According to r2SCAN+rVV10, La-substituted Pbca ZrO₂ (antipolar orthorhombic), La/(all cations) = 6.25%, compensating O vacancy site fraction = 1.56% (polar-phase (001) in-plane lattice, ε∥ = 0%, this phase in its lowest-energy epitaxial orientation, single quasirandom Zr₃₀La₂O₆₃ supercell) has a mean Bader net atomic charge on lanthanum of 2.14 e, a mean Bader net atomic charge on zirconium of 2.68 e and a mean Bader net atomic charge on oxygen of -1.35 e. At the HSE06 ΔSCF on r2SCAN+rVV10 geometries level, a C atom (bonded to H, 2 C and Ru; one of 7 alike) of intact adsorbed Ru(EtCp)2 on bare, unpassivated (1̄11) surface of the monoclinic polymorph of ZrO₂ (0.75 nm⁻² coverage) (remark: not checked against measurements) shows a core-level C 1s binding-energy shift (relative to C bonded to H, 2 C and Ru in gaseous Ru(EtCp)2, a mean over 7 such atoms) of 0.18 eV.